Calculated properties

At the DFT (PBEsol) level, LaBrClI [P-1] (superlattice with a 2 + 2 repeat) shows a hole mass (harmonic mean over directions) of 1.010 m_e, a shear modulus (Hill average) of 15.87 GPa, a Young's modulus (Hill average) of 40.45 GPa, a Poisson's ratio (Hill average) of 0.274, a longitudinal speed of sound in a polycrystal of 3.151 km/s and a transverse speed of sound in a polycrystal of 1.757 km/s. At the HSEsol level, CsRbMgCdSb2 [Pmm2] (superlattice with a 1 + 1 repeat) shows a hole mass (harmonic mean over directions) of 0.379 m_e, a shear modulus (Hill average) of 12.78 GPa, a Young's modulus (Hill average) of 31.88 GPa, a highest zone-centre vibration of the computed cell of 235.3 cm⁻¹, a Poisson's ratio (Hill average) of 0.247 and a longitudinal speed of sound in a polycrystal of 2.807 km/s. At the DFT (r2SCAN) level, Zn4SeTe3 [R3m] shows a hole mass (harmonic mean over directions) of 0.246 m_e and a median energy of the optical transitions of 5.082 eV. At the r²SCAN+rVV10 level, CsRbMg2Sb2 [P4mm] shows a hole mass (harmonic mean over directions) of 0.510 m_e. At the DFT (r2SCAN) level, Re2AlGaSi2 [P4mm] (1 + 1 superlattice) (remark: doubtful) shows a hole mass (harmonic mean over directions) of 0.251 m_e. According to DFT (r2SCAN), Sn3Pb3Se2Te4 [Pm] (remark: doubtful: the gap is so narrow that the bands may be inverted) has a hole mass (harmonic mean over directions) of 0.088 m_e. At the r²SCAN+D3(BJ) level, Al2SeSBrCl [Pm] (superlattice with a 2 + 2 repeat) (remark: doubtful: two programs disagree under rev-vdW-DF2) shows a hole mass (harmonic mean over directions) of 1.157 m_e. At the GLLB-SC level, SnPbO2 [Pm] (superlattice with a 1 + 1 repeat) shows a hole mass (harmonic mean over directions) of 1.181 m_e. At the DFT (r2SCAN) level, KSbSTe [P21/m] (remark: doubtful) shows a hole mass (harmonic mean over directions) of 0.779 m_e. At the r²SCAN+rVV10 level, Sn2SeS [Pm] (3 + 3 superlattice) shows a hole mass (harmonic mean over directions) of 0.154 m_e. According to TASK, LiTaO2 [P63/mmc] has a hole mass (harmonic mean over directions) of 0.660 m_e. According to GLLB-SC, SnMgSeTe [P63mc] has a hole mass (harmonic mean over directions) of 0.515 m_e. At the DFT (PBEsol) level, CsRhS2 [R-3m] shows a hole mass (harmonic mean over directions) of 0.957 m_e. According to DFT (r2SCAN), RbCs2Cu3P2 [R-3m] has a hole mass (harmonic mean over directions) of 1.080 m_e. At the DFT (r2SCAN) level, EuLiTeH [P4/nmm] (remark: doubtful: the gap is so narrow that the bands may be inverted) shows a hole mass (harmonic mean over directions) of 5.624 m_e. According to DFT (r2SCAN), YS2 [Immm] has a hole mass (harmonic mean over directions) of 0.508 m_e and a median energy of the optical transitions of 5.998 eV.